Cu₃Si (tricopper silicide) [P6₃/mmc] | r²SCAN | colour CIELAB (L*) 66 | colour CIELAB (a*) 13 | colour CIELAB (b*) -16 | colour CIELAB (C*) 20
intermetallic Ni₄PdIn [F4̄3m] | r²SCAN | colour CIELAB (L*) 82 | colour CIELAB (a*) 0.00 | colour CIELAB (b*) 3 | colour CIELAB (C*) 3
intermetallic ScZn₃ [Fm3̄m] | r²SCAN | colour CIELAB (L*) 76 | colour CIELAB (a*) 4 | colour CIELAB (b*) 2 | colour CIELAB (C*) 4
C54 titanium disilicide | r²SCAN | colour CIELAB (L*) 75 | colour CIELAB (a*) -1 | colour CIELAB (b*) 3 | colour CIELAB (C*) 4
intermetallic Nb₈W₂Mo [C2/m] | r²SCAN | colour CIELAB (L*) 81 | colour CIELAB (a*) 2 | colour CIELAB (b*) 1 | colour CIELAB (C*) 2
terbium iron aluminum silicide TbFe₄Al₉Si₆ [P4₂/nmc] | r²SCAN | colour CIELAB (L*) 79 | colour CIELAB (a*) 0.00 | colour CIELAB (b*) 2 | colour CIELAB (C*) 2
NaLiBaSn [F-43m] | r²SCAN | colour CIELAB (L*) 69 | colour CIELAB (a*) 2 | colour CIELAB (b*) -4 | colour CIELAB (C*) 4
TmPtIn [P-62m] | r²SCAN | colour CIELAB (L*) 75 | colour CIELAB (a*) 0.00 | colour CIELAB (b*) -2 | colour CIELAB (C*) 2
intermetallic La₃Mg₂Pd₃In [Amm2] | r²SCAN | colour CIELAB (L*) 79 | colour CIELAB (a*) 1 | colour CIELAB (b*) 12 | colour CIELAB (C*) 12
intermetallic La₃Rh₂Pt₇ [R3̄m] | r²SCAN | colour CIELAB (L*) 82 | colour CIELAB (a*) 1 | colour CIELAB (b*) 4 | colour CIELAB (C*) 4
intermetallic Mg₃Mo₂Al₁₈ [Fd3̄m] | r²SCAN | colour CIELAB (L*) 85 | colour CIELAB (a*) 1 | colour CIELAB (b*) -1 | colour CIELAB (C*) 1
yttrium copper aluminum germanide Y₂Cu₃AlGe₄ [P4̄m2] | r²SCAN | colour CIELAB (L*) 78 | colour CIELAB (a*) 0.00 | colour CIELAB (b*) 2 | colour CIELAB (C*) 2
YbH₂P₂O₇ [C2/c] | r²SCAN | colour CIELAB (L*) 37 | colour CIELAB (a*) -5 | colour CIELAB (b*) 5 | colour CIELAB (C*) 7
BaPt3Al2 [P6/mmm] | r²SCAN | colour CIELAB (L*) 85 | colour CIELAB (a*) -2 | colour CIELAB (b*) 9 | colour CIELAB (C*) 10
intermetallic TaFeRuIr [Pmmm] | r²SCAN | colour CIELAB (L*) 79 | colour CIELAB (a*) -1 | colour CIELAB (b*) -3 | colour CIELAB (C*) 3
intermetallic Sc₄RhPd₅ [C2/m] | r²SCAN | colour CIELAB (L*) 75 | colour CIELAB (a*) 1 | colour CIELAB (b*) 5 | colour CIELAB (C*) 5
intermetallic CaPt₂In₅ [Immm] | r²SCAN | colour CIELAB (L*) 83 | colour CIELAB (a*) 1 | colour CIELAB (b*) 3 | colour CIELAB (C*) 3
intermetallic LaZn₄ [Cmcm] | r²SCAN | colour CIELAB (L*) 80 | colour CIELAB (a*) 1 | colour CIELAB (b*) -1 | colour CIELAB (C*) 1
tantalum aluminum carbide Ta₂Al₄C₅ [R3̄m] | r²SCAN | colour CIELAB (L*) 63 | colour CIELAB (a*) 0.00 | colour CIELAB (b*) -9 | colour CIELAB (C*) 9
Sc3ZrCu4 [P4/mmm] | r²SCAN | colour CIELAB (L*) 71 | colour CIELAB (a*) 2 | colour CIELAB (b*) 13 | colour CIELAB (C*) 13
lanthanum palladium phosphide La₄Pd₁₂P [I4mm] | r²SCAN | colour CIELAB (L*) 73 | colour CIELAB (a*) 2 | colour CIELAB (b*) -3 | colour CIELAB (C*) 3
intermetallic Ba₃Au₄Zn₂In₂ [P3̄m1] | r²SCAN | colour CIELAB (L*) 79 | colour CIELAB (a*) 0.00 | colour CIELAB (b*) 4 | colour CIELAB (C*) 4
NdRhSi3 [I4mm] | r²SCAN | colour CIELAB (L*) 79 | colour CIELAB (a*) 1 | colour CIELAB (b*) 3 | colour CIELAB (C*) 3
Rh6BSb2 [C2/m] | r²SCAN | colour CIELAB (L*) 84 | colour CIELAB (a*) 1 | colour CIELAB (b*) 4 | colour CIELAB (C*) 5